Computed values

When Ba3SrMg4Ag4 in Amm2, no. 38 is calculated with PET-OMat-S (machine-learned potential), the bulk modulus is 23 GPa.

We ran HSE03 on Rb4IrO4 in C2/m and found that its largest spin moment on one atom is 1.425 μB.

We ran r2SCAN on a neutral Pd-site vacancy (site 3 of 3) in La2Pd4As3P in P-4m2, no. 115 (supercell size: 40 atoms, reference: pure elements) and found that its formation energy is 1.54 eV.

When FeSi(1 1 0) in Pm-3m, no. 221 (17.4 Å thin film) is calculated with HSE06, the work function is 4.98 eV.

We ran vdW-DF-cx on ScAgSe2(0 0 1) in P212121, no. 19 (19.6 Å thin film) and found that its ionization potential is 5.72 eV.

We ran r2SCAN on In2PAs(1 0 0) in Pca21, no. 29 (3.6 Å thin film) and found that its surface energy is 0.35 J/m2.

When the (010) surface of Zr2IrP in P21/m (5.7 Å film) is calculated with r2SCAN, the surface energy is 1.97 J/m2.

We ran HSE06+D3(BJ) on a neutral Se-site vacancy (site 3 of 3) in Pt3TeS2Se3 in P3m1, no. 156 (36 atoms per supercell) and found that its density of states within about 0.4 eV of the Fermi level is 0.185 states/eV per atom.